Computed values

formula & space group & system & theory & remark & result \\
\hline
C$_4$Nb$_3$Zr & I4/mmm, no. 139 & - & GAM & - & mean atomic volume 11.4 A^3/atom \\
Ag$_2$MgS$_4$Sn & P$\bar{4}$2m, no. 111 & - & HSE06 & - & calculated band gap 1.63 eV \\
Mo$_2$PtTi & P4$_2$/mmc, no. 131 & - & EAM (force field) & without LO-TO splitting & ω$_{max}$(Γ) 464 cm^-1 \\
PdV$_5$ & Cmmm, no. 65 & -0.75% uniaxial strain along [001] & MEAM (force field) & doubtful: it relaxed to a cell whose proportions differ from the given one's by over 8% & frequency of the lowest Γ-point optical mode (negative values denote imaginary frequencies) 141.0 cm^-1 \\